Computed values

Within r2SCAN+D3(BJ), the (010) face of sinoite (Si2N2O) (11.0 Å thin film) is found to have an ionization energy of 6.79 eV.
Within DFT (PBEsol), the Ge_Si× defect in Ge3 N8 Si3 (R3, No. 146) (supercell of 28 atoms) is found to have a mean outward NN displacement Δr around the defect of 0.090 Å and a largest host-atom relaxation distance of 0.097 Å.
Within rSCAN, Ge1 Si1 Sn2 (P3m1, No. 156) is found to have a density of states within about 0.4 eV of the Fermi energy of 0.122 states/eV per atom.
The (11-20) face of magnesium zinc oxide MgZnO2 (P3m1, No. 156) (4.9 Å thin film) was studied in DFT (PBEsol), where its calculated energy band gap equals 2.25 eV. Experimentally, Mg0.5Zn0.5O (alloy) has a band gap of 4.5 eV (film).
The H_i× defect in molybdenum chromium nitride Mo3CrN4 (P-6m2, No. 187) (32 atoms per supercell, pure elements as reference) was studied in DFT (r2SCAN), where its defect formation enthalpy ΔH_f equals 1.60 eV.
The V_Mo× defect (site 1 of 2) in titanium molybdenum sulfide TiMo3S8 (P-6m2, No. 187) (supercell of 36 atoms) was studied in GFN1-xTB (tight binding), where its density of states within about 0.4 eV of the Fermi energy equals 0.397 states/eV per atom.
A two-dimensional (2D) nanosheet of rhombohedral MoS2 (number of layers: 1) was studied in PET-OMat-S+D3(BJ) (machine-learned potential), where its cleavage energy E_cl equals 0.49 J m-2.
A two-dimensional (2D) nanosheet of hafnium zirconium selenide Hf3ZrSe8 (C2/m, No. 12) (number of layers: 1) was studied in HSE06@PBE, where its calculated energy band gap equals 1.38 eV.
The (001) surface of MnP-type PdGe (Pnma) (6.3 Å film) was studied in DFT-LDA, where its density of states within about 0.2 eV of the Fermi energy equals 0.520 states/eV per atom.
Within PET-OMat-S (machine-learned potential), Ge1 Si1 Ti1 (C2/c, No. 15) is found to have an enthalpy of formation of -0.47 eV/atom.
Ge substituting for P (site 1 of 3) in Al4P3Sb (R3m) (1 in 12) was studied in hybrid DFT (HSE06) (remark: doubtful), where its net spin magnetisation per cell equals 1 μB.
Within DFT (PBEsol), the (100) face of cesium lead bromide CsPbBr3 (I4/mcm, No. 140) (8.1 Å thin film) is found to have a conduction band minimum below the vacuum level of 3.50 eV.